Computed values

Formula & Space group & Case & Theory & Lowest optical phonon at the zone centre (negative if imaginary) [cm⁻¹] \\
\hline
intermetallic TiNb$_{6}$In & No. 38 & - & MACE-MPA-0 (machine-learned potential) & 97.74 \\
intermetallic TaW$_{2}$Mo$_{3}$Co$_{7}$ & No. 160 & - & PET-OMat-S (machine-learned potential) & 77.56 \\
zirconium aluminum silicide (Zr$_{6}$AlSi) & No. 187 & - & PET-OMAD-S (machine-learned potential) & 76.84 \\
FeCu7 & I4/mmm & - & EAM (force field) & 120.2 \\
CeCu2Si2 & I4/mmm & at 8 GPa & r2SCAN & 97.29 \\
intermetallic Ni$_{3}$AuSn$_{2}$ & No. 191 & - & PET-OMat-S (machine-learned potential) & 56.37 \\
intermetallic YLi$_{2}$Sn$_{2}$ & No. 129 & - & PET-OMat-S (machine-learned potential) & 57.47 \\
intermetallic FeRh$_{7}$ & No. 139 & - & PBEsol & 131.2 \\